According to DFT (r2SCAN), Nb₃Fe₂CoB (space group Fd3̄m) has a bulk modulus of 188 GPa.
In experiments on SnS (alpha), the bulk modulus is 36.6 GPa. According to r2SCAN+rVV10, NaCl-type tin monosulfide has a bulk modulus of 61 GPa.